r²SCAN gives tetragonal ScHfSn (P4/nmm) a middle principal plasma frequency normalised by the highest of 1, a solar-weighted absorptance of a planar surface of 48 %, a light transmittance τ_v of a layer of thickness 10 nm under daylight illumination of 22 %, a plasmonic quality factor −ε_1/ε_2 at 633 nm of 0.00, an optical reflectance for 633 nm light of 56 % and a reflectivity difference ΔR between polarisations at λ = 633 nm of 6 points.
r²SCAN+rVV10 predicts that orthorhombic Zr3ZnN (Cmcm) has a middle principal plasma frequency normalised by the highest of 0.54, a solar-weighted absorptance of a planar surface of 47 %, a light transmittance τ_v of a layer of thickness 10 nm under daylight illumination of 26 %, a plasmonic quality factor −ε_1/ε_2 at 633 nm of 0.00, an optical reflectance for 633 nm light of 55 % and a reflectivity difference ΔR between polarisations at λ = 633 nm of 3 points.
r²SCAN predicts that tetragonal ScRuSn (I4/mmm) has a middle principal plasma frequency normalised by the highest of 1, a solar-weighted absorptance of a planar surface of 50 %, a light transmittance τ_v of a layer of thickness 10 nm under daylight illumination of 17 %, a plasmonic quality factor −ε_1/ε_2 at 250 nm of 0.268, an optical reflectance for 250 nm light of 47 % and a reflectivity difference ΔR between polarisations at λ = 250 nm of 11 points.
r²SCAN predicts that MgNbPd6 (Fm-3m) has a middle principal plasma frequency normalised by the highest of 1, a solar-weighted absorptance of a planar surface of 38 %, a light transmittance τ_v of a layer of thickness 10 nm under daylight illumination of 16 %, a plasmonic quality factor −ε_1/ε_2 at 633 nm of 0.15, an optical reflectance for 633 nm light of 62 % and a reflectivity difference ΔR between polarisations at λ = 633 nm of 0 points.
r²SCAN+rVV10 gives Bi3PTe2 (C2/c) a middle principal plasma frequency normalised by the highest of 0.67, a solar-weighted absorptance of a planar surface of 22 %, a light transmittance τ_v of a layer of thickness 200 nm under daylight illumination of 0.00 %, a plasmonic quality factor −ε_1/ε_2 at 555 nm of 1.36, an optical reflectance for 555 nm light of 81 % and a reflectivity difference ΔR between polarisations at λ = 555 nm of 5 points.
r²SCAN gives monoclinic tungsten diarsenide (WAs2) (C2/m) a middle principal plasma frequency normalised by the highest of 0.63, a solar-weighted absorptance of a planar surface of 53 %, a light transmittance τ_v of a layer of thickness 200 nm under daylight illumination of 0.00 %, a plasmonic quality factor −ε_1/ε_2 at 555 nm of 0.00, an optical reflectance for 555 nm light of 45 % and a reflectivity difference ΔR between polarisations at λ = 555 nm of 7 points.
r²SCAN predicts that rhombohedral Y5CSe4 (R-3m) has a middle principal plasma frequency normalised by the highest of 1, a solar-weighted absorptance of a planar surface of 50 %, a plasmonic quality factor −ε_1/ε_2 at 1550 nm of 1.53, an optical reflectance for 1550 nm light of 86 % and a reflectivity difference ΔR between polarisations at λ = 1550 nm of 12 points.
r²SCAN predicts that tetragonal Nb3Si has a middle principal plasma frequency normalised by the highest of 0.97, a solar-weighted absorptance of a planar surface of 39 %, a light transmittance τ_v of a layer of thickness 10 nm under daylight illumination of 18.1 %, a plasmonic quality factor −ε_1/ε_2 at 555 nm of 0.01, an optical reflectance for 555 nm light of 56 % and a reflectivity difference ΔR between polarisations at λ = 555 nm of 3 points.
r²SCAN predicts that Li3Ba4H10 (I4/mmm) (remark: only rough, in a semimetal) has a middle principal plasma frequency normalised by the highest of 1.
r²SCAN predicts that tetragonal La3BiO2 (I4/mmm) has a middle principal plasma frequency normalised by the highest of 1, a solar-weighted absorptance of a planar surface of 58 %, a light transmittance τ_v of a layer of thickness 10 nm under daylight illumination of 59 %, a plasmonic quality factor −ε_1/ε_2 at 633 nm of 0.00, an optical reflectance for 633 nm light of 18 % and a reflectivity difference ΔR between polarisations at λ = 633 nm of 1 points.
r²SCAN gives orthorhombic HfMoSi (Pnma) a middle principal plasma frequency normalised by the highest of 0.95, a solar-weighted absorptance of a planar surface of 45 %, a light transmittance τ_v of a layer of thickness 10 nm under daylight illumination of 19 %, a plasmonic quality factor −ε_1/ε_2 at 633 nm of 0.00, an optical reflectance for 633 nm light of 51 % and a reflectivity difference ΔR between polarisations at λ = 633 nm of 3 points.
r²SCAN gives hexagonal LaAu2Bi (P6_3/mmc) a middle principal plasma frequency normalised by the highest of 0.81, a solar-weighted absorptance of a planar surface of 44 %, a light transmittance τ_v of a layer of thickness 10 nm under daylight illumination of 30 %, a plasmonic quality factor −ε_1/ε_2 at 633 nm of 0.21, an optical reflectance for 633 nm light of 55 % and a reflectivity difference ΔR between polarisations at λ = 633 nm of 20 points.
r²SCAN predicts that HfZr2Bi3 (Cmcm) has a middle principal plasma frequency normalised by the highest of 0.81, a solar-weighted absorptance of a planar surface of 48 %, a light transmittance τ_v of a layer of thickness 10 nm under daylight illumination of 22 %, a plasmonic quality factor −ε_1/ε_2 at 633 nm of 0.00, an optical reflectance for 633 nm light of 51 % and a reflectivity difference ΔR between polarisations at λ = 633 nm of 8 points.
r²SCAN predicts that orthorhombic LaFeAl4 (Pmma) has a middle principal plasma frequency normalised by the highest of 0.79, a solar-weighted absorptance of a planar surface of 44 %, a light transmittance τ_v of a layer of thickness 200 nm under daylight illumination of 0.00 %, a plasmonic quality factor −ε_1/ε_2 at 555 nm of 0.00, an optical reflectance for 555 nm light of 53 % and a reflectivity difference ΔR between polarisations at λ = 555 nm of 5 points.
r²SCAN+rVV10 gives rhombohedral Sc2O (R-3m) a middle principal plasma frequency normalised by the highest of 1, a solar-weighted absorptance of a planar surface of 43 %, a light transmittance τ_v of a layer of thickness 10 nm under daylight illumination of 34 %, a plasmonic quality factor −ε_1/ε_2 at 1064 nm of 0.35, an optical reflectance for 1064 nm light of 66 % and a reflectivity difference ΔR between polarisations at λ = 1064 nm of 25 points.
r²SCAN predicts that hexagonal Zr5Al3N (P6_3/mcm) has a middle principal plasma frequency normalised by the highest of 0.46, a solar-weighted absorptance of a planar surface of 44 %, a light transmittance τ_v of a layer of thickness 10 nm under daylight illumination of 26 %, a plasmonic quality factor −ε_1/ε_2 at 633 nm of 0.07, an optical reflectance for 633 nm light of 54 % and a reflectivity difference ΔR between polarisations at λ = 633 nm of 3 points.
r²SCAN predicts that orthorhombic Ac2Hg5 (Ibam) has a middle principal plasma frequency normalised by the highest of 0.97, a solar-weighted absorptance of a planar surface of 34 %, a light transmittance τ_v of a layer of thickness 10 nm under daylight illumination of 31 %, a plasmonic quality factor −ε_1/ε_2 at 633 nm of 0.62, an optical reflectance for 633 nm light of 64 % and a reflectivity difference ΔR between polarisations at λ = 633 nm of 5 points.
r²SCAN predicts that Y3Ge3Si2 (Fdd2) has a middle principal plasma frequency normalised by the highest of 0.73, a solar-weighted absorptance of a planar surface of 47 %, a light transmittance τ_v of a layer of thickness 200 nm under daylight illumination of 0.00 %, a plasmonic quality factor −ε_1/ε_2 at 555 nm of 0.00, an optical reflectance for 555 nm light of 52 % and a reflectivity difference ΔR between polarisations at λ = 555 nm of 2 points.
r²SCAN predicts that PrFeCo4 (P-6m2) has a middle principal plasma frequency normalised by the highest of 0.74, a solar-weighted absorptance of a planar surface of 36 %, a light transmittance τ_v of a layer of thickness 10 nm under daylight illumination of 19 %, a plasmonic quality factor −ε_1/ε_2 at 633 nm of 0.24, an optical reflectance for 633 nm light of 62 % and a reflectivity difference ΔR between polarisations at λ = 633 nm of 5 points.
r²SCAN gives tetragonal Ti3Si2 (P4/mbm) a middle principal plasma frequency normalised by the highest of 0.68, a solar-weighted absorptance of a planar surface of 47 %, a light transmittance τ_v of a layer of thickness 10 nm under daylight illumination of 26.8 %, a plasmonic quality factor −ε_1/ε_2 at 555 nm of 0.00, an optical reflectance for 555 nm light of 47 % and a reflectivity difference ΔR between polarisations at λ = 555 nm of 1 points.
r²SCAN+rVV10 gives NdNiGa2 (Cmmm) a middle principal plasma frequency normalised by the highest of 0.93, a solar-weighted absorptance of a planar surface of 43 %, a light transmittance τ_v of a layer of thickness 10 nm under daylight illumination of 36 %, a plasmonic quality factor −ε_1/ε_2 at 633 nm of 0.21, an optical reflectance for 633 nm light of 50 % and a reflectivity difference ΔR between polarisations at λ = 633 nm of 13 points.
r²SCAN+rVV10 gives tetragonal ZrTi3As2 (I4mm) a middle principal plasma frequency normalised by the highest of 1, a solar-weighted absorptance of a planar surface of 44 %, a light transmittance τ_v of a layer of thickness 10 nm under daylight illumination of 28 %, a plasmonic quality factor −ε_1/ε_2 at 633 nm of 0.10, an optical reflectance for 633 nm light of 55 % and a reflectivity difference ΔR between polarisations at λ = 633 nm of 2 points.
r²SCAN+rVV10 gives rhombohedral In3S (R-3m) a middle principal plasma frequency normalised by the highest of 1, a solar-weighted absorptance of a planar surface of 33 %, a light transmittance τ_v of a layer of thickness 10 nm under daylight illumination of 18 %, a plasmonic quality factor −ε_1/ε_2 at 633 nm of 0.46, an optical reflectance for 633 nm light of 67 % and a reflectivity difference ΔR between polarisations at λ = 633 nm of 6 points.
r²SCAN predicts that β-MoB (Cmcm) has a middle principal plasma frequency normalised by the highest of 0.88, a solar-weighted absorptance of a planar surface of 35 %, a light transmittance τ_v of a layer of thickness 10 nm under daylight illumination of 24 %, a plasmonic quality factor −ε_1/ε_2 at 633 nm of 0.45, an optical reflectance for 633 nm light of 63 % and a reflectivity difference ΔR between polarisations at λ = 633 nm of 9 points.